{"formula": "LaIrGe3", "sg": "I4mm", "case": "neutral Ir-on-Ge antisite (4-fold site), 25-atom cell", "xc": "DFT-PBE", "average DOS within approximately ±0.4 eV of the Fermi level [states/eV per atom]": 0.358}
{"formula": "tetragonal RbCu4S3", "sg": "P4/mmm", "xc": "DFT (r2SCAN)", "remark": "doubtful", "average DOS within approximately ±0.4 eV of the Fermi level [states/eV per atom]": 0.411}
{"formula": "orthorhombic Ag5CuSn2", "sg": "Pmm2", "case": "point defect Ge_Sn (site 1 of 2), 25% Ge", "xc": "DFT (r2SCAN)", "remark": "doubtful", "average DOS within approximately ±0.4 eV of the Fermi level [states/eV per atom]": 0.239}
{"formula": "W2MoC3", "sg": "P-6m2", "case": "neutral W-on-Mo antisite, 24-atom cell", "xc": "LAK", "average DOS within approximately ±0.4 eV of the Fermi level [states/eV per atom]": 0.140}
{"formula": "tetragonal Ti2Ag", "sg": "I4/mmm", "case": "point defect N_i⁰, under +2% of biaxial strain in the (001) plane, 27-atom cell", "xc": "DFT-PBEsol", "average DOS within approximately ±0.4 eV of the Fermi level [states/eV per atom]": 0.708}
{"formula": "hexagonal ordered Ta0.5Nb0.5SSe", "sg": "P-6m2", "case": "point defect V_Nb⁰, 24-atom cell", "xc": "DFT-PBEsol", "average DOS within approximately ±0.4 eV of the Fermi level [states/eV per atom]": 0.632}
{"formula": "trigonal Ta2W3C2N3", "sg": "P3m1", "case": "point defect H_N (site 1 of 3), 11.1% H", "xc": "DFT-PBEsol", "average DOS within approximately ±0.4 eV of the Fermi level [states/eV per atom]": 0.261}
{"formula": "tetragonal ordered Mg0.5Zn0.5Hf2N3I", "sg": "I4/mmm", "xc": "r2SCAN+SOC", "remark": "doubtful", "average DOS within approximately ±0.4 eV of the Fermi level [states/eV per atom]": 0.189}
{"formula": "monoclinic PtNi3Si4", "sg": "Pm", "case": "point defect Co_Ni (site 2 of 3), under -1.2% of biaxial strain in the (010) plane (on the ordered crystal's own axes), 8.33% Co", "xc": "DFT-PBE", "average DOS within approximately ±0.4 eV of the Fermi level [states/eV per atom]": 0.299}
{"formula": "trigonal HfPtSe2Te2", "sg": "P3m1", "case": "point defect V_Hf⁰, 24-atom cell", "xc": "r2SCAN+D3(BJ)", "average DOS within approximately ±0.4 eV of the Fermi level [states/eV per atom]": 0.297}
{"formula": "IrCo3", "sg": "P-6m2", "xc": "DFT-PBEsol", "average DOS within approximately ±0.4 eV of the Fermi level [states/eV per atom]": 1.136, "spin polarization ratio near the Fermi energy [%]": -15.49, "maximum site-projected spin moment [μ_B]": 1.718}
{"formula": "hexagonal ordered Hf0.875Zr0.125N", "sg": "P-6m2", "case": "point defect C_N (site 4 of 4), 12.5% C", "xc": "revPBE", "average DOS within approximately ±0.4 eV of the Fermi level [states/eV per atom]": 0.237}
{"formula": "trigonal NbMoW", "sg": "P-3m1", "xc": "DFT (LDA)", "average DOS within approximately ±0.4 eV of the Fermi level [states/eV per atom]": 0.519, "enthalpy of mixing ΔH_mix from the P-3m1 end members NbMo2 and NbW2 [meV/atom]": -0.192}
{"formula": "tetragonal CoNi3Al4", "sg": "P4/mmm", "case": "point defect Pt_Ni (next to 8 Al and 6 Ni), under +1.5% of biaxial strain in the (001) plane, 8.33% Pt", "xc": "DFT-PBE", "average DOS within approximately ±0.4 eV of the Fermi level [states/eV per atom]": 0.518, "spin polarization ratio near the Fermi energy [%]": -10.32, "total magnetic moment per cell [μ_B]": 2.515, "maximum site-projected spin moment [μ_B]": 0.465}
{"formula": "monoclinic ordered Hf0.5Zr0.5N", "sg": "C2/m", "xc": "DFT (r2SCAN)", "average DOS within approximately ±0.4 eV of the Fermi level [states/eV per atom]": 0.301}
{"formula": "fluorite-type CoSi2", "sg": "Fm-3m", "case": "Cu substituting for Co, 1 in 8", "xc": "DFT-PBE", "average DOS within approximately ±0.4 eV of the Fermi level [states/eV per atom]": 0.290}
{"formula": "dhcp aluminum", "xc": "PBEsol+D3(BJ)", "remark": "doubtful", "average DOS within approximately ±0.4 eV of the Fermi level [states/eV per atom]": 0.443}
{"formula": "TaWO4", "sg": "P-6m2", "xc": "DFT (r2SCAN)", "remark": "doubtful", "average DOS within approximately ±0.4 eV of the Fermi level [states/eV per atom]": 0.340}
{"formula": "tetragonal Ta4CoNi", "sg": "I422", "xc": "DFT (r2SCAN)", "average DOS within approximately ±0.4 eV of the Fermi level [states/eV per atom]": 0.848}
{"formula": "CuAl2-type Ta2Ni", "case": "point defect Co_Ni, 1 in 8", "xc": "DFT (r2SCAN)", "average DOS within approximately ±0.4 eV of the Fermi level [states/eV per atom]": 0.840}
{"formula": "VNbO4", "sg": "Pmma", "xc": "DFT (r2SCAN)", "average DOS within approximately ±0.4 eV of the Fermi level [states/eV per atom]": 0.331, "spin polarization ratio near the Fermi energy [%]": 65.30, "maximum site-projected spin moment [μ_B]": 1.147}
{"formula": "hexagonal MoTaS4", "sg": "P-6m2", "case": "point defect V_S⁰ (next to 3 Mo), 24-atom cell", "xc": "DFT-PBE", "average DOS within approximately ±0.4 eV of the Fermi level [states/eV per atom]": 0.443}
{"formula": "L10 NiCu", "case": "point defect Pt_Ni, 12.5% Pt", "xc": "DFT (LDA)", "remark": "doubtful: the average over energy may be far from the value at the Fermi level itself, and can even change the other way", "average DOS within approximately ±0.4 eV of the Fermi level [states/eV per atom]": 1.049}
{"formula": "HfSnSe4", "case": "two-dimensional (2D) nanosheet", "xc": "MS2", "average DOS within approximately ±0.4 eV of the Fermi level [states/eV per atom]": 0.157}
{"formula": "monoclinic ordered W0.25Mo0.75N", "sg": "Cm", "xc": "optB88-vdW", "average DOS within approximately ±0.4 eV of the Fermi level [states/eV per atom]": 0.378}
{"formula": "tetragonal Cu4InAu3Sn4", "sg": "P4mm", "case": "point defect Pd_Au (site 3 of 3), 1 in 6", "xc": "DFT-PBEsol", "average DOS within approximately ±0.4 eV of the Fermi level [states/eV per atom]": 0.355}
{"formula": "Ti2TaN3", "sg": "P-3m1", "xc": "DFT-PBE", "average DOS within approximately ±0.4 eV of the Fermi level [states/eV per atom]": 0.421}
{"formula": "Sr2HfRuO6", "sg": "I4/m", "case": "Cl substituting for O (6-fold site), 16.7% Cl", "xc": "DFT-PBE", "remark": "doubtful: the average over energy may be far from the value at the Fermi level itself, and can even change the other way", "average DOS within approximately ±0.4 eV of the Fermi level [states/eV per atom]": 0.260, "spin polarization ratio near the Fermi energy [%]": -55.28}
{"formula": "HfZr3N4", "sg": "R-3m", "case": "neutral Zr-on-Hf antisite, 32-atom cell", "xc": "DFT-PBE", "average DOS within approximately ±0.4 eV of the Fermi level [states/eV per atom]": 0.307}
{"formula": "orthorhombic Ca3Au", "sg": "Pnma", "xc": "DFT (LDA)", "average DOS within approximately ±0.4 eV of the Fermi level [states/eV per atom]": 0.859}
{"formula": "cubic ScTaMo4", "sg": "F-43m", "case": "point defect W_Mo, 6.25% W", "xc": "DFT-PBE", "average DOS within approximately ±0.4 eV of the Fermi level [states/eV per atom]": 0.570}
{"formula": "hexagonal NbMoS4", "sg": "P-6m2", "case": "under +3% of biaxial strain in the (0001) plane", "xc": "revPBE", "remark": "doubtful", "average DOS within approximately ±0.4 eV of the Fermi level [states/eV per atom]": 0.381}